First-principles data

HSE06 hybrid DFT predicts that Hf2FeIr3 (space group Cmmm) (-0.75% uniaxial strain along [001]) has a net magnetization of 0.5 Bohr magnetons per atom.
r2SCAN meta-GGA predicts that MgZnV₂O₆ (space group No. 38) (up-up-down magnetic order) has a net magnetization of 0.1 Bohr magnetons per atom.